r2SCAN+U gives NiNbO4 (I41md) an elastic modulus c11 of 350 GPa, an elastic modulus c12 of 25.0 GPa, an elastic modulus c13 of 137 GPa, an elastic modulus c33 of 378 GPa, an elastic modulus c44 of 95.1 GPa and an elastic modulus c66 of 33.5 GPa.
r2SCAN+rVV10 gives C10H8O5 (P-1) an elastic modulus c45 of -5.7 GPa, an elastic modulus c46 of -4.1 GPa and an elastic modulus c56 of 2.2 GPa.
r2SCAN meta-GGA gives MgSr8Ba2 (C2/m) an elastic modulus c46 of 4.5 GPa.
r2SCAN meta-GGA gives CdBaAs2O7 (P-1) an elastic modulus c45 of 1.2 GPa, an elastic modulus c46 of 1.4 GPa and an elastic modulus c56 of -4.7 GPa.